Simulation summary

hexagonal CaNi2 (P6_3/mmc), (10-10) slab, t_film = 4.3 Å | hybrid DFT (HSE06) | electronic density of states near the Fermi level (within about 0.2 eV): 0.261 states/eV per atom | spin polarization near EF: -0.63 % | highest spin magnetic moment among all atomic sites: 0.906 Bohr magnetons
D022 MoNi3, neutral vacant Mo site, 36-site supercell, μ_Mo at the Mo-rich limit | DFT-LDA (remark: doubtful: it includes the strain energy of another functional's geometry) | defect formation enthalpy ΔHf: 2.26 eV
tetragonal MgY2Ga2 (P4/mbm), (100) slab, t_film = 14.6 Å | HISS+SOC (remark: doubtful: it includes the strain energy of another functional's geometry) | surface energy: 1.44 J/m²
monoclinic La6GeTe5 (C2/m), substitutional Se on the Te site (site 3 of 3), site fraction 1/15 | DFT (PBEsol) | electronic density of states near the Fermi level (within about 0.4 eV): 0.564 states/eV per atom